DFT results

m-hafnia, La–H defect pair (La_Hf–H_i), net magnetization 1 μB (q = -1), 0 μB (q = -2), metastable geometry for q = -1 | DD-r2SCAN (remark: one charge is never the lowest (negative U); such values missed their lab check) | emission FWHM at 0 K for electron capture in charge state -1 0.57 eV